Ni₅Sc₆ [#71], (001) slab, no spin / DFT (r2SCAN) / work function Φ: 3.1 eV
Au₈Pt₇Ba₃ [#65], (110) slab / DFT (r2SCAN) / work function Φ: 4.1 eV